Q: What does DFT-PBEsol give for an atomically thin sheet of S2 Se2 Sn1 Zr1?
A: The a is 3.671 Å, the cell length b is 6.552 Å, the average nearest-neighbour interatomic distance is 2.570 Å, the distance between the outermost atomic planes is 3.099 Å and the average distance d_avg from Se to the 3 nearest atoms is 2.711 Å.